Simulation summary

According to LDA, rutile tin dioxide (+1.5% equibiaxial strain in (001)) has a reciprocal of the direction-averaged inverse hole effective mass of 1.369 m0, an elastic strain energy of 5.023 meV/atom and a mean in-plane stress σ<sub>∥</sub> (positive = tensile) of 4.544 GPa. According to SCAN, Ge<sub>3</sub>HfO<sub>8</sub> (P2) (remark: doubtful) has a reciprocal of the direction-averaged inverse hole effective mass of 1.918 m0. At the r2SCAN level, SeTeZn<sub>2</sub> (P3m1) (ε_[0001] = -3.6%, uniaxial) shows a reciprocal of the direction-averaged inverse hole effective mass of 0.321 m0, an elastic strain energy of 10.48 meV/atom and a stress along the uniaxial loading direction (positive for tension) of -3.607 GPa. At the WC level, AlCu<sub>2</sub>GaO<sub>4</sub> (P-3m1) (-2% equibiaxial strain in (0001)) (remark: doubtful) shows a reciprocal of the direction-averaged inverse hole effective mass of 3.497 m0. According to PBEsol, Mg4ZrHfO8 (C2/m) (remark: doubtful) has a reciprocal of the direction-averaged inverse hole effective mass of 1.792 m0. According to r2SCAN, Al<sub>2</sub>LaO<sub>6</sub>Y (P4/mmm) has a reciprocal of the direction-averaged inverse hole effective mass of 0.831 m0. According to r2SCAN, O<sub>7</sub>Sn<sub>5</sub>Zn<sub>2</sub> (C2/m) has a reciprocal of the direction-averaged inverse hole effective mass of 0.289 m0. In experiments on unstrained AlSb (F-43m), the hole mass is 0.4 m_e. According to r2SCAN, AlSb (aluminum antimonide) (F-43m) (ε_[111] = +1%, uniaxial) has a reciprocal of the direction-averaged inverse hole effective mass of 0.203 m0. According to WC, O<sub>6</sub>PbSrTi<sub>2</sub> (P4mm) has a reciprocal of the direction-averaged inverse hole effective mass of 1.496 m0. At the PBEsol level, Al<sub>6</sub>GaP<sub>7</sub> (Cm) (-3% equibiaxial strain in (010)) shows a reciprocal of the direction-averaged inverse hole effective mass of 0.346 m0, an elastic strain energy of 20.37 meV/atom and a mean in-plane stress σ<sub>∥</sub> (positive = tensile) of -5.356 GPa. At the PBEsol level, GeO<sub>4</sub>Si (P-42<sub>1</sub>m) shows a reciprocal of the direction-averaged inverse hole effective mass of 1.275 m0. At the PBEsol level, O<sub>6</sub>SnSr<sub>2</sub>Zr (Fm-3m) (remark: doubtful) shows a reciprocal of the direction-averaged inverse hole effective mass of 1.185 m0. At the RPBE level, O<sub>3</sub>SnZr (P4mm) shows a reciprocal of the direction-averaged inverse hole effective mass of 0.602 m0 and a relative energy vs. the Pm-3m polymorph of -108.0 meV/atom. According to PBEsol, Al4P3As (Cm) has a reciprocal of the direction-averaged inverse hole effective mass of 0.316 m0, a Voigt–Reuss–Hill shear modulus of 44.14 GPa and a Hill-averaged Young's modulus of 112.5 GPa. At the r2SCAN level, AlPO<sub>4</sub> (aluminium phosphate) (I-4) (remark: doubtful) shows a reciprocal of the direction-averaged inverse hole effective mass of 4.052 m0. According to WC, CdGa2GeN4 (I-4) (+1.5% biaxial strain in the (001) plane) has a reciprocal of the direction-averaged inverse hole effective mass of 0.290 m0. At the r2SCAN+D3(BJ) level, antifluorite lithium telluride (Fm-3m) shows a reciprocal of the direction-averaged inverse hole effective mass of 0.487 m0. At the PBE+D3(BJ) level, AlB<sub>7</sub>P<sub>8</sub> (Imm2) shows a reciprocal of the direction-averaged inverse hole effective mass of 0.442 m0. At the r2SCAN+D3(BJ) level, magnesium aluminate spinel (Fd-3m) shows a reciprocal of the direction-averaged inverse hole effective mass of 2.656 m0. According to LDA, Pt<sub>2</sub>S<sub>3</sub>Se<sub>3</sub>Sn (P3m1) has a reciprocal of the direction-averaged inverse hole effective mass of 1.076 m0. According to GLLB-SC, NaNbO3 (R3m) (+6.75% shear strain between [1-100] and [11-20]) (remark: doubtful: the cells may differ in a second way, such as a distortion that only some of them made, so their differences needn't come from the stated change) has a reciprocal of the direction-averaged inverse hole effective mass of 1.949 m0. According to PBE, ClLi<sub>4</sub>N (R-3m) (remark: doubtful) has a reciprocal of the direction-averaged inverse hole effective mass of 0.972 m0. According to PBEsol, AlIn<sub>3</sub>O<sub>6</sub> (R3) (remark: doubtful) has a reciprocal of the direction-averaged inverse hole effective mass of 2.604 m0. At the r2SCAN+rVV10 level, Mo<sub>3</sub>Te<sub>8</sub>W (Pmm2) (-0.8% equibiaxial strain in (010)) shows a reciprocal of the direction-averaged inverse hole effective mass of 0.641 m0.